{"compound": "HfC (hafnium carbide)", "space_group": "Fm3̄m", "system": "Cd at the C position, chemical potentials bounded by the elemental phases or spontaneous vacancy formation, competing compounds not considered", "method": "optB86b-vdW on r2SCAN geometries", "remark": "not checked against measurements", "solution energy (Hf-rich, Cd from bulk Cd) [eV]": 4.44, "solution energy (C-rich, Cd from bulk Cd) [eV]": 5.86}
{"compound": "V2N", "space_group": "P-31m", "system": "interstitial Pd", "method": "RPBE on r2SCAN geometries", "remark": "not checked against measurements", "solution energy (against bulk Pd) [eV]": 4.92}